Simulation summary

the reaction C2H2* → CHC* + H* on Si-terminated hexagonal MoSi2(10-11) by harmonic transition-state theory on r2SCAN+rVV10//rev-vdW-DF2 (remark: the same calculation in rev-vdW-DF2 missed its lab check on barriers) -> log10 of the forward rate coefficient in s⁻¹ at 200 °C -0.9, log10 of the forward rate coefficient in s⁻¹ at 300 °C 1.6, log10 of the forward rate coefficient in s⁻¹ at 400 °C 3.4, base-10 logarithm of the per-site reverse rate constant in s⁻¹ at 300 °C and unit coverages 1.2, common logarithm of the reaction probability per molecule striking the surface from the gas at 300 °C 0.0
H atom transfer from adsorbed C₂H₅ to the Si-terminated (112) surface of tetragonal WSi₂, leaving C₂H₄* by harmonic transition-state theory on optB88-vdW//rev-vdW-DF2 (remark: the same calculation in rev-vdW-DF2 missed its lab check on barriers) -> log10 of the forward rate coefficient in s⁻¹ at 200 °C -5.5, log10 of the forward rate coefficient in s⁻¹ at 300 °C -2.3, log10 of the forward rate coefficient in s⁻¹ at 400 °C -0.1, base-10 logarithm of the per-site reverse rate constant in s⁻¹ at 300 °C and unit coverages 0.0